{"formula": "Li2CdGeO4", "sg": "Pmn21", "case": "electrons", "xc": "r²SCAN + spin-orbit coupling", "Seebeck coefficient at 600 K (doping 1e+18 per cm³) [μV/K]": -456, "Seebeck coefficient at 600 K (doping 1e+19 per cm³) [μV/K]": -262, "Seebeck coefficient at 600 K (doping 1e+20 per cm³) [μV/K]": -99}
{"formula": "VCu₃Te₃Se", "sg": "R3m", "xc": "DFT-r2SCAN", "remark": "signs depend on the cell's orientation", "piezoelectric strain coefficient (d15) [pC/N]": 5.4, "piezoelectric strain coefficient (d22) [pC/N]": 2.0, "piezoelectric strain coefficient (d31) [pC/N]": 1.6, "piezoelectric strain coefficient (d33) [pC/N]": -4.6}
{"formula": "ZrTiN2", "sg": "R-3m", "xc": "DFT-r2SCAN", "superconducting gap [meV]": 2.1, "gap spread [%]": 39, "London penetration depth [nm]": 36, "coherence length [nm]": 43, "Sommerfeld coefficient with phonon enhancement [mJ/(K² mol of formula units)]": 6.6, "states of both spins at Fermi level [per eV per atom]": 0.39}
{"formula": "Sn₄RbS₈", "sg": "C2/m", "case": "for T = 300 K", "xc": "r²SCAN+rVV10", "median speed (heat carriers along the best direction) [km/s]": 2.1, "median lifetime (heat carriers along the best direction) [ps]": 4.9}
{"formula": "Ta2V3Si", "sg": "P63/mmc", "xc": "DFT-r2SCAN", "plasma energy (a) [eV]": 3.1, "plasma energy (c) [eV]": 4.0}
{"formula": "Y3CuSnS7", "sg": "P63", "xc": "DFT-r2SCAN", "remark": "signs depend on the cell's orientation", "piezoelectric stress coefficient (e14) [C/m²]": -0.08, "piezoelectric stress coefficient (e15) [C/m²]": -0.17, "piezoelectric stress coefficient (e31) [C/m²]": -0.07, "piezoelectric stress coefficient (e33) [C/m²]": 0.86}
{"formula": "InSnF3", "sg": "Cm", "xc": "DFT-r2SCAN", "remark": "signs depend on the cell's orientation", "second-harmonic coefficient (d12) [pm/V]": 11.1, "second-harmonic coefficient (d32) [pm/V]": -7.61, "second-harmonic coefficient (d33) [pm/V]": 6.71, "second-harmonic coefficient (d13) [pm/V]": 5.04, "second-harmonic coefficient (d31) [pm/V]": -2.20, "second-harmonic coefficient (d11) [pm/V]": -0.63}
{"formula": "Ru₂ZnBa₆O₁₂", "sg": "C2/m", "case": "for T = 300 K", "xc": "DFT-r2SCAN", "lattice thermal conductivity within one 100 nm grain (a) [W/(m K)]": 2.5, "lattice thermal conductivity within one 100 nm grain (b) [W/(m K)]": 2.9, "lattice thermal conductivity within one 100 nm grain (c) [W/(m K)]": 2.3}
{"formula": "Rb₂S₃", "sg": "Cmc2₁", "case": "for T = 300 K", "xc": "r²SCAN+rVV10", "lattice thermal conductivity (a) [W/(m K)]": 0.90, "lattice thermal conductivity (b) [W/(m K)]": 0.99, "lattice thermal conductivity (c) [W/(m K)]": 0.76}
{"formula": "Zn₃Zr₃N", "sg": "Fd3̄m", "case": "for T = 300 K", "xc": "DFT-r2SCAN", "cubic forces at classical thermal displacements percent of harmonic": 15, "four phonon percent of heat carrying phonons scattering": 8, "tunnelling percent of conductivity": 6}
{"formula": "CuBSe2", "sg": "C2/m", "case": "electrons", "xc": "r²SCAN + spin-orbit coupling", "remark": "The undoped crystal's own electrons and holes change the coefficient by 10 μV/K or more up to 10²¹ per cm³ at 300 K, up to 10²¹ at 600 K and up to 10²¹ at 900 K, and the second set's often at heavier doping and lower temperature too. Those values, of which some even have their sign reversed, hang on the overlap, and on giving electrons and holes the same relaxation time. r2SCAN can close a real gap", "Seebeck coefficient at 300 K (doping 1e+18 per cm³) [μV/K]": 12, "Seebeck coefficient at 300 K (doping 1e+19 per cm³) [μV/K]": 12, "Seebeck coefficient at 300 K (doping 1e+20 per cm³) [μV/K]": 11, "Seebeck coefficient at 300 K (doping 1e+21 per cm³) [μV/K]": -9}
{"formula": "Ba4IrO6", "sg": "R-3c", "xc": "DFT-r2SCAN", "highest phonon frequency [cm-1]": 539, "mean phonon frequency [cm-1]": 240, "Debye temperature of the mean phonon frequency [K]": 461, "widest phonon gap [cm-1]": 16, "zero point energy [meV/atom]": 44.7, "isochoric specific heat at 298 K [J/(g K)]": 0.285}
{"formula": "GaCd₂AgTe₄", "sg": "I4̄2m", "xc": "r²SCAN + spin-orbit coupling", "remark": "The undoped crystal's own electrons and holes change the coefficient by 10 μV/K or more up to 10¹⁸ per cm³ at 900 K, and the second set's often at heavier doping and lower temperature too. Those values hang on the gap, and on giving electrons and holes the same relaxation time. r2SCAN usually makes a gap too narrow. HSE06 gives these bands a gap of 1.18 eV", "undoped Seebeck coefficient (600 K) [μV/K]": -467, "undoped Seebeck coefficient (900 K) [μV/K]": -305}
{"formula": "PtP₂O₆", "sg": "Pmna", "case": "for T = 300 K", "xc": "DFT-r2SCAN", "lattice thermal conductivity [W/(m K)]": 19, "isotopically pure lattice thermal conductivity [W/(m K)]": 19, "lattice thermal conductivity in 100 nm grains [W/(m K)]": 10, "lattice thermal diffusivity [mm²/s]": 10, "isochoric heat capacity [MJ/(m³ K)]": 1.88, "heat capacity weighted anharmonic linewidth percent of frequency": 0.92}
{"formula": "cubic GaN", "case": "holes in the valence band", "xc": "r²SCAN + spin-orbit coupling", "Seebeck coefficient at 300 K (doping 1e+18 per cm³) [μV/K]": 631, "Seebeck coefficient at 300 K (doping 1e+19 per cm³) [μV/K]": 433, "Seebeck coefficient at 300 K (doping 1e+20 per cm³) [μV/K]": 240, "Seebeck coefficient at 300 K (doping 1e+21 per cm³) [μV/K]": 82}
{"formula": "α-HfF₄", "xc": "DFT-r2SCAN", "isochoric specific heat at 298 K [J/(g K)]": 0.402}